Calculated properties

compound, symmetry, method, result
CuPd4Ca2Sb3, P-4m2, r²SCAN, imaginary part of the dielectric constant due to interband transitions at 0.5 eV 68; imaginary part of the dielectric constant due to interband transitions at 0.75 eV 32; imaginary part of the dielectric constant due to interband transitions at 1 eV 23; imaginary part of the dielectric constant due to interband transitions at 1.25 eV 18; imaginary part of the dielectric constant due to interband transitions at 1.5 eV 17; imaginary part of the dielectric constant due to interband transitions at 2 eV 10
Y5PS5, C2/m, r²SCAN, P-site V_zz -0.64 ×10²¹ V/m²; EFG asymmetry parameter η at the P site 0.69